{"compound": "CaSn2ZnO4", "space_group": "No. 107", "method": "PBE+D3(BJ)", "formation energy [eV per atom]": -1.62}
{"compound": "ordered PtCd0.5Zn0.5", "space_group": "No. 123", "method": "PBEsol", "formation energy [eV per atom]": -0.46}
{"compound": "Ga3V2As3", "space_group": "No. 155", "method": "PBE", "remark": "doubtful: it includes the strain energy of another functional's geometry", "formation energy [eV per atom]": 0.01}
{"compound": "BaSrPb2O6", "space_group": "No. 225", "method": "PBEsol", "formation energy [eV per atom]": -1.73}
{"compound": "ferroelectric LiNbO3", "system": "(0001)-plane biaxial strain: +0.75%", "method": "SCAN", "remark": "doubtful", "electron effective mass [electron masses]": 1.10}
{"compound": "ordered Mg0.25Zn0.75O", "space_group": "No. 156", "system": "(0001)-plane biaxial strain: +1.2%", "method": "rigid-ion Morse (force field)", "volume [Å³ per atom]": 11.8}
{"compound": "Sr2Zr2Se3Te3", "space_group": "No. 38", "method": "LDA", "remark": "doubtful: it includes the strain energy of another functional's geometry", "formation energy [eV per atom]": -1.27}
{"compound": "NiSe", "system": "two-dimensional (2D) nanosheet, biaxially strained in plane by +4%", "method": "LDA", "work function [eV]": 4.69}
{"compound": "NbSSe", "system": "two-dimensional (2D) nanosheet, biaxially strained in plane by +1.5%", "method": "r2SCAN", "computed band gap [eV]": 0.00}
{"compound": "LaBiAl2O6", "space_group": "No. 125", "method": "HSEsol", "computed band gap [eV]": 3.93}
{"compound": "PdPt2NiSi4", "space_group": "No. 6", "method": "LDA", "volume [Å³ per atom]": 13.9}
{"compound": "HfZr2N3", "space_group": "No. 63", "method": "r2SCAN", "remark": "doubtful", "density of states within about 0.4 eV of the Fermi level [states/eV per atom]": 0.300}